DFT results

rutile-type O2Si was studied in MS2 (remark: doubtful: it includes the strain energy of another functional's geometry), where its energy per atom referenced to the P1 structure equals 55.37 meV/atom.